First-principles data

| Formula | Case | Method | Remark | Solute binding energy relative to a substitutional site in bulk Si, negative if bound [eV] |
|---|---|---|---|---|
| As substituting for Si at the Σ19 (331)[1-10] symmetric tilt grain boundary in diamond-cubic Si | substituting on the most open Si site, charge +1, one solute atom per 0.97 nm² | r²SCAN | not checked against measurements; no finite-size charge correction | 0.05 |